First-principles data

Within r2SCAN+rVV10, cubic BF2 (space group No. 225) (remark: doubtful: two programs disagree under rev-vdW-DF2) is found to have a lattice parameter a of 4.769 Å.
cubic FeHfInRh (space group No. 216) was studied in DFT-PBEsol, where its average volume per atom equals 15.4 A^3/atom.
Be2SnPbAs4 (space group I-4) (at 1 GPa) was studied in rVV10 (remark: doubtful: the gap is so narrow that the bands may be crossed or inverted), where its theoretical bandgap equals 0.09 eV.
Measurements on S (Fddd) at ambient pressure find a band gap of 2.5 eV. S (space group P-1) (at 1 GPa) was studied in HSE12, where its theoretical bandgap equals 3.41 eV.
Within Hartree-Fock, Gd2S3-type O3Sc2 (remark: doubtful: it includes the strain energy of another functional's geometry) is found to have a structural energy difference relative to the Pbca form of 200.9 meV/atom.
orthorhombic ordered TiBr2.5Cl0.5 (space group No. 38) was studied in r2SCAN+D3(BJ), where its ρ_calc equals 4.000 g cm⁻³, its mean NN distance equals 2.495 Å, its lattice parameter a equals 5.914 Å, its b equals 11.47 Å, its lattice parameter c equals 6.497 Å and its Ti-site bond length averaged over the 8 nearest neighbours equals 2.639 Å.
Cd2Zn2Se3Te (space group C2) (-0.5% biaxial strain in the (001) plane) was studied in DFT (r2SCAN), where its theoretical min. direct gap equals 1.293 eV.
Within DFT-PBEsol, tetragonal GaNaS2 (space group No. 122) is found to have an elastic tensor component C13 of 31.69 GPa, an elastic tensor component C33 of 30.16 GPa, an elastic tensor component C44 of 22.14 GPa, a Hill-averaged Poisson ratio of 0.359, a polycrystalline longitudinal sound velocity of 4.184 km/s and a S-wave velocity of the polycrystalline material of 1.960 km/s.
Within SCAN+rVV10, YIn2AlAs4 (space group I4/mmm) (remark: doubtful: it includes the strain energy of another functional's geometry) is found to have a heat of formation of -0.46 eV/atom.
tetragonal Ce2S2Te (space group No. 139) was studied in PET-OMat-S (machine-learned potential), where its average volume per atom equals 28.7 A^3/atom.
tetragonal GePtSn2Sr (space group No. 107) was studied in HISS, where its theoretical bandgap equals 0.00 eV.
orthorhombic Al6MoW2 (space group No. 21) was studied in PET-MAD-S 1.6 (machine-learned potential), where its average volume per atom equals 15.1 A^3/atom.